First-principles data

DD-r²SCAN run on c-Si, Cd interstitial (Cd_i), total magnetic moment 1 μB for q = +1 and 0 μB for q = 0, metastable configuration at q = 0 (remark: one charge is never the lowest (negative U)) finished: mass-weighted displacement ΔQ between the charge states (+1/0) = 0.25 amu^½ Å, largest displacement of an atom between the charge states (+1/0) = 0.01 Å
r2SCAN run on Ti solute atom at the [001] symmetric tilt Σ5 (310) grain boundary in face-centred cubic Ir, on an Ir site at a distance of 2.3 Å from the grain boundary plane, 1 solute atom per 0.94 nm² of boundary (remark: this method missed its lab check) finished: segregation energy from a substitutional site in bulk Ir (negative if bound) = -0.02 eV
LDA on r²SCAN+rVV10 geometries run on La_Hf–V_O complex at the 180° (010) domain wall in orthorhombic Pca2_1 HfO2, sign change of the tetragonal order parameter at a locally Pbca wall, polar sheets in register, charge +1 defect at (x, y, z) = (0, 0, 0) and (-0.25, -0.25, -0.25) of the nonpolar parent cell, 3-fold O site, one such defect every 53 Å² of wall (remark: not checked against measurements; the defect changes its form as the wall passes; uncorrected for its images' field, which can attract the wall) finished: size of its energy difference between the two domains = 1.236 eV
r²SCAN + a wind-force scattering model run on OsAl in Pm-3m, jump of one host Al atom into a neighboring Al vacancy, 3 Å jump with fractional vector 1, 0, 0 (remark: this method missed its lab check; its sign is often wrong in transition metals) finished: electron-wind coefficient K, the wind's effective charge times the resistivity (negative if pushed along the electron flow) (current along the jump) = 82 μΩ cm
r²SCAN on r²SCAN+rVV10 geometries run on hydroxylated m-HfO2(-111) with terminal and bridging OH coverages of 2.3 and 2.3 nm⁻², surface Hf atom (bonded to 6 O, and to N of the adsorbate; 1.7 Å below the adsorbate-free surface's top heavy atom; one of 2 alike) beside intact adsorbed Hf(NMe2)4, adsorbed at an areal density of 0.76/nm² (remark: at best metastable, as a reacted form is lower) finished: Bader charge of Hf (ground state) = 2.65 e, Bader charge of Hf (with the core hole, counting its charge) = 2.77 e, range of the initial-state Hf 4f7/2 shifts over the like atoms (highest less lowest) = 0.19 eV
r2SCAN run on cubic InP in F-43m, one-dimensional strain normal to (100), laterally clamped finished: strain energy (at 18% tensile strain) = 220.3 meV/atom, strain energy (at 21% tensile strain) = 291.1 meV/atom, strain energy (at 24% tensile strain) = 368.6 meV/atom, strain energy (at 27% tensile strain) = 451.9 meV/atom, strain energy (at 30% tensile strain) = 539.7 meV/atom, strain energy (at 33% tensile strain) = 630.8 meV/atom
RPBE on r²SCAN+rVV10 geometries run on one Cs atom on a free-standing graphene membrane with a F-terminated nanopore made by removing one six-membered ring, with 6 rim atoms bearing one F each (remark: not checked against measurements) finished: barrier to pass through the sheet from where it lands = 3.15 eV
r²SCAN+rVV10 run on a free-standing (-201) film of 8 cation layers cut from θ (C2/m) Al2O3, indexed on a 11.8 × 2.9 × 5.6 Å cell, bare (remark: not checked against measurements) finished: mean bond length of O bound to 3 cations (at the surface) = 1.80 Å, mean Bader charge of O bound to 3 cations (at the surface) = -1.65 e
HSE06 (partly with r²SCAN force constants) + T-matrix and Boltzmann transport run on zinc-blende GeSi in F-43m, Zr on Ge's site, ordered model, neutral, Zr relaxed off the site, 1e20 defects/cm³ (remark: the same calculation in r2SCAN missed its lab check; from a small supercell, whose images affect the defect strongly; the real, disordered material conducts heat much less well) finished: mean phonon-defect scattering rate from the mass change alone (0.5 THz) = 0.00063 ns⁻¹, mean phonon-defect scattering rate from the mass change alone (1 THz) = 0.011 ns⁻¹, mean phonon-defect scattering rate from the mass change alone (1.5 THz) = 0.070 ns⁻¹, mean phonon-defect scattering rate from the mass change alone (2 THz) = 0.34 ns⁻¹, mean phonon-defect scattering rate from the mass change alone (3 THz) = 5.6 ns⁻¹, mean phonon-defect scattering rate from the mass change alone (4 THz) = 4.9 ns⁻¹
r²SCAN-D4/SMD//B3LYP-D4 with 12 explicit outer waters run on the aqueous equilibrium [Cd(OH)2(H2O)4] ⇌ [Cd(OH)3(H2O)2]⁻ + H2O + H⁺ (remark: the same calculation in ωB97M-V/SMD missed its lab check; the method's mean absolute error on like measurements is 2.6 log units) finished: pKa at 25 °C = 11.8
HSE06 + Boltzmann transport with a constant mean free path run on monoclinic NbRh in P2/m, DFT-r2SCAN optimised structure, b0 < a0 < c0 (remark: the same calculation in r2SCAN missed its lab check; the lattice has imaginary phonons at 295 K in one or more functionals) finished: ordinary weak-field Hall coefficient at 295 K (negative if electron-like) (averaged over directions) = 0.531 ×10⁻¹⁰ m³/C
r2SCAN run on F solute atom in the Σ9 (221)/[1-10] symmetric tilt GB of face-centred cubic Cu, area per solute atom of 0.77 nm² (remark: only its sign was checked against measurements) finished: Rice-Wang change in the work of separation per solute atom (negative if embrittling) (solute left where the cleavage finds it) = -1.45 eV, change in the work of separation per area (solute left where the cleavage finds it) = -0.30 J/m²
LDA run on Gd-doped polar orthorhombic ZrO2 (Pca2₁) with Gd on 6.25% of cation sites and charge-compensating vacancies on 1.56% of O sites, (001) film, +3% biaxial strain, one Zr30Gd2O63 SQS (remark: not checked against measurements) finished: lattice constant a = 5.372 Å, lattice constant b = 5.194 Å, lattice constant c = 4.973 Å
DD-r²SCAN + one-dimensional multiphonon theory with HSE06 coupling run on monoclinic InGaZnO4 in P2/m, Ga monovacancy (VGa), cation-ordered cell, M = 1 μB at charge -2, M = 0 μB at charge -3 (remark: one charge is never the lowest (negative U); the same atoms are lower as another defect; the carrier changes its orbital on the way; from an extrapolated curve; other routes probably dominate; such values missed their lab check badly, and real capture can be far faster) finished: direct multiphonon capture cross-section at 300 K (hole capture at charge -3) = 3.1e-18 cm²
r²SCAN-D4//ωB97X-D3(BJ) run on electron-impact ion-pair formation from gas-phase IF3 giving IF2⁺ and F⁻ (remark: not checked against measurements) finished: thermochemical threshold energy at 0 K = 9.72 eV
one-shot HSE06 on r²SCAN+rVV10 orbitals and geometries run on unsupported ultrathin film of rutile-phase TiO2 (P42/mnm) consisting of 6 cation planes parallel to (100), 2×2 cell, with 3 × (O replaced by 2 F) on each face per 54 Å² cell (remark: not checked against measurements) finished: surface energy (mean of both faces, relative to the crystal and free HF and H2O at 0 K) = -0.42 J/m2, energy change from the bare film (per O replaced by 2 F, taking up HF and giving off H2O, negative if favorable) = -1.319 eV, change in ionisation energy from the bare film (from the bulk band edge, mean of both faces) = 0.78 eV